Calculations on SrMg5N2Sb2 (I4/mmm) with DFT-LDA (remark: doubtful: the cell and its end members may not have kept one structure) yield a mixing energy relative to Sr3NSb and Mg3NSb in the Pm-3m structure of 57.18 meV atom⁻¹.